Simulation summary

| Crystal | Case | Functional | Remark | Average reaction energy per molecule [eV] | Reaction energy of re-inserting the least stable molecule into the layer [eV] |
|---|---|---|---|---|---|
| amorphous SiO2 film surface with an areal OH density of 4.1/nm² | full inhibitor layer of octylphosphonic acid (bound by OctPO3H2 + OH* → PC8H18O3* + H2O), in-plane cell area 1.45 nm², areal density of 4.1 molecules/nm² | ωB97M-V//r²SCAN+rVV10 | r2SCAN+rVV10 missed its lab check on layers' densities and losses; one patch of a glass that a learned potential made; the slab has a lower form | -0.98 | -1.10 |